DFT results

Calculations on Sr2NF (R-3m) with DFT-LDA yield a calculated minimum direct energy gap of 1.656 eV.
Calculations on In3P2As (Imm2) with HSE06 hybrid DFT yield a calculated minimum direct energy gap of 1.131 eV.
Calculations on Cl6 Li1 Rb1 Sn1 (#149) (+1.6% biaxial strain in the (0001) plane, other dimensions held) with mBJ yield a calculated minimum direct energy gap of 4.444 eV.
With HSE06 hybrid DFT, we obtain for Ba3 O7 Ti2 (#42) (-2.25% uniaxial strain along [010], other dimensions held) a calculated minimum direct energy gap of 3.998 eV.
Calculations on ordered Cs$_{1.5}$Rb$_{0.5}$S (#115) with RS-DDH+SOC yield a calculated minimum direct energy gap of 3.887 eV.
With HSE06 hybrid DFT, we obtain for C3 Ca3 Se1 (#187) (-0.75% uniaxial strain along [0001]) a calculated minimum direct energy gap of 2.791 eV, an E(ε) − E(0) of 0.443 meV per atom and an applied uniaxial stress (σ > 0 for tension) of -0.991 GPa.
With HISS, we obtain for Al2 Ga1 In2 N5 (#160) a calculated minimum direct energy gap of 2.741 eV and a m$_h$* (harmonic average over directions) of 0.598 m_e.
With BLYP, we obtain for HgCd3S2Se2 (Pmm2) a calculated minimum direct energy gap of 0.237 eV.